We ran rigid-ion Morse (force field) on ZrAl2O5 (space group Cmcm) ((001) plane strained biaxially by +3%) and found that its volume is 11.6 Å³ per atom.
We ran PBE+U on ZnNiSiO4 (space group Pnma) and found that its lattice constant a is 10.31 Å, its lattice constant b is 6.034 Å and its lattice constant c is 4.823 Å.